NaRhSeS (R3m) by DFT (r2SCAN) => distance to the next valence band 0.21 eV
niobium pentafluoride (NbF₅) (C2/m) by r2SCAN+rVV10 => distance to the next valence band 0.00 eV
NaTlTiO₃ (C2/c) by DFT (r2SCAN) => distance to the next valence band 0.03 eV
C₆H₉ClN₄O₅ (P-1) by r2SCAN+rVV10 => distance to the next valence band 0.66 eV
BaMoN₃ (C2/m) by DFT (r2SCAN) => distance to the next valence band 0.79 eV
Rb3ClF2 (Immm) by r2SCAN+rVV10 => distance to the next valence band 0.15 eV
Zn₄Te₃Se (P-43m) by r2SCAN+rVV10 => distance to the next valence band 0.00 eV
Cs₄Sr₃Br₁₀ (I4/mmm) by r2SCAN+rVV10 => distance to the next valence band 0.00 eV
BaTiTeO₆ (P-31c) by DFT (r2SCAN) => distance to the next valence band 0.04 eV
C₇H₇N₃O₃ (Pmn2₁) by r2SCAN+rVV10 => distance to the next valence band 0.00 eV
C₂₀H₁₁ClN₂O₃ (P-1) by r2SCAN+rVV10 => distance to the next valence band 0.04 eV
CoGaSe3 (Pnma) by DFT (r2SCAN) => distance to the next valence band 0.00 eV
C₁₄H₁₂O₂ (P-1) by r2SCAN+rVV10 => distance to the next valence band 0.00 eV
BaSr₄U₃O₁₄ (Cmce) by DFT (r2SCAN) => distance to the next valence band 0.00 eV
CsK₃Br₄ (Cmmm) by r2SCAN+rVV10 => distance to the next valence band 0.00 eV
C₂₂H₁₄N₄O₄ (P-1) by r2SCAN+rVV10 => distance to the next valence band 0.42 eV
NaYCd₂O₄ (I4/mmm) by DFT (r2SCAN) => distance to the next valence band 0.06 eV
TiSnTe₆ (C2/m) by r2SCAN+rVV10 => distance to the next valence band 0.07 eV
Th₃WN₆ (Cmc2₁) by DFT (r2SCAN) => distance to the next valence band 0.11 eV
K₂PdSe₂ (Immm) by r2SCAN+rVV10 => distance to the next valence band 0.09 eV
UMoO6 (P21/c) by DFT (r2SCAN) => distance to the next valence band 0.00 eV
K₃Ho₂TmSe₆ (C2/m) by r2SCAN+rVV10 => distance to the next valence band 0.00 eV
C₉H₉BrO₃ (P2₁) by r2SCAN+rVV10 => distance to the next valence band 0.00 eV
Tm₂ZnS₄ (Pnma) by DFT (r2SCAN) => distance to the next valence band 0.00 eV